When the (112) high-temperature Ru₂Ge₃ surface is calculated with DFT (r2SCAN), the work function is 4.53 eV.